First-principles data

Task: estimate the hybrid DFT (HSE06) result for SrCu2SiAs [I4mm].
Answer: density of electronic states g(E) within roughly 0.2 eV on either side of the Fermi level 0.188 states/eV per atom

Task: estimate the DFT (r2SCAN) result for BaGa2B2O7 [R32, #155].
Answer: average electronic part of the relative permittivity 2.563, direction-averaged n(0) 1.601 and extraordinary minus ordinary refractive index -0.038

Q: What does PET-OMat-S (machine-learned potential) give for Ti2Pt2Cu2InAl [P-4m2, #115]?
A: The heat of formation is -0.60 eV per atom.

Task: estimate the DFT (r2SCAN) result for RbTaSI2Cl2 [C2, #5].
Answer: total (electronic + ionic) dielectric constant 6.3

Q: What does hybrid DFT (HSE06) give for Cs3KLi2P2 [Pm] (+2.25% shear strain between [001] and [010])?
A: The calculated minimum vertical band gap is 1.646 eV.

Q: What does DFT (r2SCAN) give for rubidium tellurate [I4/mmm, #139]?
A: The atomic volume is 16.1 A^3/atom.

Task: estimate the DFT (r2SCAN) result for WCrSi2C4 [P3m1, #156].
Answer: magnetic moment 0.29 μB/atom

Q: What does evGW@r2SCAN give for InPS3Se [P1, #1] (-1.5% uniaxial deformation along [001])?
A: The calculated Eg is 3.83 eV.

Task: estimate the DFT-PBEsol result for LiYSTe [P3m1].
Answer: CBM effective mass 0.80 m_e

Task: estimate the PET-OMAD-S (machine-learned potential) result for ZrAl2B6 [R-3m, #166].
Answer: arithmetic mean of the Voigt and Reuss shear moduli 140.5 GPa, polycrystalline Young's modulus (Hill) 340.3 GPa, highest Gamma-point phonon wavenumber of the calculated cell 930.5 cm^-1, ΔE_mix vs. P6/mmm ZrB2 and P6/mmm AlB2 50.23 meV atom⁻¹, VRH Poisson's ratio 0.211 and longitudinal wave velocity of the polycrystalline aggregate 9.544 km/s

Q: What does hybrid DFT (HSE06) give for BeCdSeTe [Pmm2, #25] (+1% equibiaxial strain in (100))?
A: The distance from tellurium to the furthest atom in its first coordination sphere is 2.477 Å and the (100) out-of-plane strain is -0.703 %.

Q: What does DFT (LDA) give for CdIn2SiAs4 [I-42m, #121] (remark: doubtful: it includes the strain energy of another functional's geometry)?
A: The heat of formation is -0.14 eV per atom.

Task: estimate the DFT-PBEsol result for LiCuGa2Se2S2 [C2, #5].
Answer: heat of formation -0.75 eV per atom

Task: estimate the DFT (r2SCAN) result for B3Al2N3P2 [R3m] (remark: without LO-TO splitting).
Answer: maximum zone-center phonon frequency (no LO-TO splitting) 975 cm^-1

Task: estimate the DFT (r2SCAN) result for lanthanum disilicide [P63mc, #186].
Answer: heat of formation -0.52 eV per atom
In experiments on LaSi2 (I41/amd), the formation enthalpy is -183 kJ/mol (298 K).

Task: estimate the DFT-PBEsol result for cesium bromide [R3m, #160].
Answer: atomic volume 46.4 A^3/atom